- CdZnSSe (space group Pmm2, #25), under biaxial strain of +2.4% in the (001) plane: GGA-PBEsol energy relative to the unstrained cell 4.639 meV/atom, mean in-plane stress, positive in tension 1.385 GPa
- LiAuH2 (space group R-3m), -1.5% uniaxial strain along [0001]: GGA-PBEsol energy relative to the unstrained cell 0.693 meV/atom, uniaxial stress, positive in tension -1.446 GPa
- chalcopyrite AgGaS2, uniaxial strain ε = -0.75% along [001]: r²SCAN energy relative to the unstrained cell 0.120 meV/atom, uniaxial stress, positive in tension -0.243 GPa
- Sc2InAlN4 (space group P2/m), +3.6% uniaxial strain along [100]: r²SCAN energy relative to the unstrained cell 13.17 meV/atom, uniaxial stress, positive in tension 10.32 GPa